Within ωB97M-V//ωB97X-D3(BJ), the reactant complex of the gas-phase ligand exchange Hf(N(CH3)2)3Cp + AlH3 → HfH(N(CH3)2)3 + AlH2Cp (singlet) (remark: not checked against measurements) is found to have an enthalpy at 298 K relative to the separated reactants of -163.5 kJ/mol.

Within PW6B95-D3(BJ)//ωB97X-D3(BJ), the reactant complex of the gas-phase protolysis Hf(N(CH3)2)4 + (CH3)3CNH2 → Hf((CH3)3CNH)(N(CH3)2)3 + HN(CH3)2 (multiplicity: singlet) (remark: not checked against measurements) is found to have an enthalpy at 298 K relative to the separated reactants of -54.6 kJ/mol.